Simulation summary

crystal & symmetry & system & theory & remark & isotropic part of the ¹³⁹La hyperfine tensor [MHz] & anisotropic HF constant b of ¹³⁹La (defined by A∥ = a + 2b) [MHz] \\
\hline
hexagonal La2O3 & P-3m1 & N on O's site next to N on O's site, charge -1, spin 1/2, on the O site with 6 La at a mean 2.73 Å and the O site with 4 La at a mean 2.39 Å, about Cs symmetry, nucleus: La with 6 O at 2.35 to 2.74 Å and 1 N at 2.74 Å, 2.74 Å from the atom with the most spin, mean of 2 alike & PBEsol on HSE06 geometries & this charge is never the stable one; the isotropic part lacks core polarization & 10.9 & 13.3 \\
baddeleyite-type hafnium(IV) oxide & - & La-on-Hf substitution adjacent to a Zr-on-Hf substitution, charge +2, spin 3/2, about C1 symmetry, nucleus: La with 7 O at 2.34 to 2.42 Å, part of the defect, 4.31 Å from the atom with the most spin & HSE06 hybrid DFT & the isotropic part lacks core polarization & 67.6 & -10.1 \\
alpha-Al2O3 & R-3c & C on Al's site next to La on Al's site, charge +2, spin 1/2, about C1 symmetry, nucleus: La with 11 O at 2.14 to 3.05 Å, part of the defect, 2.14 Å from the atom with the most spin & HSE06 hybrid DFT & the isotropic part lacks core polarization & 96.2 & 67.9 \\